We ran DFT-r2SCAN on Na3NiHfV3O12 (Ia-3) and found that its density is 4.44 g/cm³, its energy above competing phases is -19 meV/atom and its cohesive energy is 5.70 eV/atom.
When BiSbSeS2 (Pnma) is calculated with vdW-DF-cx, the density is 6.23 g/cm³ and the energy above competing phases is 14 meV/atom.
We ran r2SCAN+rVV10 on Ba2CuO3 (Immm) and found that its density is 6.37 g/cm³, its energy above competing phases is -36 meV/atom and its cohesive energy is 5.11 eV/atom.
We ran r2SCAN+U on CeNbO4 (I41/a) and found that its density is 5.94 g/cm³ and its energy above competing phases is -77 meV/atom.
We ran DFT-PBEsol on Ti2Fe4GeSi (P4/mmm) and found that its density is 7.65 g/cm³ and its energy above competing phases is 2 meV/atom.
When Tl2Nb4O11 (P21/m) is calculated with DFT-r2SCAN, the density is 5.61 g/cm³, the energy above competing phases is 17 meV/atom and the cohesive energy is 6.15 eV/atom.
When Hf2CAs2 (P-3m1) is calculated with DFT-r2SCAN, the density is 9.07 g/cm³, the cohesive energy is 5.91 eV/atom and the states at Fermi level is 0.246 per eV per atom.
When K5As4 (P21/c) is calculated with DFT-PBEsol, the density is 2.62 g/cm³, the energy above competing phases is 81 meV/atom and the states at Fermi level is 0.36 per eV per atom.
When monoclinic NbTe2 (C2/m) is calculated with optB86b-vdW, the density is 7.36 g/cm³, the energy above competing phases is -52 meV/atom and the states at Fermi level is 0.40 per eV per atom. In experiments on it, the density is 7.6 g/cm³.
When CdZnInAlAs2S2 (P21) is calculated with DFT-r2SCAN, the density is 4.65 g/cm³, the energy above competing phases is 33 meV/atom and the cohesive energy is 3.21 eV/atom.
We ran DFT-r2SCAN on L21 Ni2MnGa and found that its density is 8.37 g/cm³, its energy above competing phases is 12 meV/atom, its cohesive energy is 4.21 eV/atom and its states at Fermi level is 0.83 per eV per atom. In the lab, it shows a density of 8.22 g/cm³ (L2_1, single crystal, X-ray density from cell with a = 5.805 A, X-ray diffraction).
We ran r2SCAN+U+rVV10 on Co8CrTi4Si16O51 (P1) and found that its density is 2.90 g/cm³ and its energy above competing phases is 120 meV/atom.